| compound | space group | case | method | remark | result | observed |
|---|---|---|---|---|---|---|
| cubic zinc tin oxide Zn6SnO8 | No. 225 | - | PBEsol | - | calculated minimum direct band gap 1.032 eV | - |
| Fe4SbAs | Imma | - | PBEsol+DMFT | - | largest local d moment surviving at long times in the paramagnet 2.475 μB; instantaneous d-shell moment (maximum over sites) 2.702 μB | - |
| tetragonal Sc2RhNi intermetallic | No. 123 | - | HISS | - | DOS near EF (about ±0.2 eV) 0.367 states/eV per atom; mean Fermi velocity ⟨vF⟩ 6.835 10⁵ m/s | - |
| cubic Te | No. 221 | - | r2SCAN | - | ρ 6.549 g/cm^3; nearest-neighbor distance averaged over all atoms 3.187 Å; unit-cell parameter a 3.187 Å; smallest separation between any tellurium atom and another atom 3.187 Å | Te (A8, P3121): density 6.23 g/cm³ (X-ray) |
| hexagonal magnesium vanadium oxide Mg2V3O8 | No. 186 | - | PBEsol | doubtful: the cells may differ in a second way, such as a distortion that only some of them made, so their differences needn't come from the stated change | formation enthalpy -2.53 eV atom⁻¹ | - |
| Cr2Co | Fd-3m | -1.5% biaxial strain in the (111) plane | PBEsol | - | strain-induced change in total energy 6.582 meV/atom; average in-plane stress (σxx + σyy)/2 (tensile > 0) -6.306 GPa | - |
| monoclinic tin chloride SnCl3 | No. 12 | P = 4 GPa | r2SCAN+D3(BJ) | doubtful: the cell's symmetry or starting geometry may have kept it from a lower structure | unit-cell parameter a 6.223 Å; unit-cell parameter b 10.38 Å; unit-cell parameter c 6.229 Å | - |
| rhombohedral Co2NiSn2 intermetallic | No. 160 | - | PET-OMat-S (machine-learned potential) | - | lowest zone-center optical phonon frequency (negative if imaginary) 88.42 1/cm | - |
| Mo3S4SeTe | Cm | at 4 GPa | MGGAC | - | calculated minimum direct band gap 1.319 eV | - |
| tetragonal magnesium tin sulfide MgSn2S3 | No. 139 | - | LDA | without LO-TO splitting | ω_max(Γ) 318 1/cm | - |
| rhombohedral magnesium zinc scandium oxide MgZn2Sc2O6 | No. 160 | - | HSE06 | - | calculated minimum direct band gap 4.263 eV | - |
| Ti3Rh2Ag | P4/mmm | - | MACE-MPA-0 (machine-learned potential) | - | arithmetic mean of the Voigt and Reuss shear moduli 37.29 GPa; Hill-averaged Young's modulus 103.4 GPa; stiffness matrix element C11 177.9 GPa; stiffness matrix element C12 117.5 GPa; stiffness matrix element C13 149.5 GPa; stiffness matrix element C33 203.5 GPa | - |